{"compound": "β-silicon nitride", "system": "Si-site As, charge +1, atom: Si with 4 N at 1.72 to 1.76 Å, 2.9 Å from the defect", "method": "PBEsol ΔSCF on r2SCAN geometries", "remark": "such values missed their lab check; the frozen core may make Si's shifts 10 to 20% too large", "Si 2p core-level shift relative to the perfect crystal [eV]": 0.61}
{"compound": "OH_ads → H_ads + O_ads on the (211) surface of rhodium", "method": "harmonic transition-state theory on r2SCAN+rVV10//rev-vdW-DF2", "remark": "the same calculation in rev-vdW-DF2 missed its lab check on barriers; the slab's lower magnetic state isn't used", "log10(k_1/s⁻¹), forward step, T = 200 °C": 4.3, "log10(k_1/s⁻¹), forward step, T = 300 °C": 5.8, "log10(k_1/s⁻¹), forward step, T = 400 °C": 6.9, "log10 of the backward rate constant in site⁻¹ s⁻¹ at 300 °C and unit coverages": 6.1}
{"compound": "carbon", "space_group": "Fd3̄m", "system": "substitutional Bi, 1×10²⁰ cm⁻³ of defects in the +1 charge state, neglecting phonon-carrier scattering", "method": "PBEsol (partly with r2SCAN force constants) + T-matrix and Boltzmann transport", "remark": "the same calculation in r2SCAN missed its lab check on dopants that give free carriers; from a small supercell, whose images affect the defect strongly", "lattice thermal conductivity at 300 K with a boundary scattering length of 20 nm [W/mK]": 63.2, "lattice thermal conductivity at 300 K with a boundary scattering length of 100 nm [W/mK]": 167, "lattice thermal conductivity at 300 K with a boundary scattering length of 1000 nm [W/mK]": 296}
{"compound": "CH₂NCH₂* ⟶ CH₂NCH* + H* at the Ni-terminated (100) facet of δ-phase Ni₂Si (lattice constants b < a < c)", "method": "RPBE//rev-vdW-DF2", "transition-state energy relative to the adsorbed reactant [eV]": 0.93}